Calculated properties

Formula  Space group  Theory  E above hull [meV atom⁻¹]  Crystal binding energy relative to isolated atoms [eV/atom]  Crystallographic density Dx [g/cm3]
Ag2FeGeS4  I-42m  r2SCAN meta-GGA  14  3.63  4.59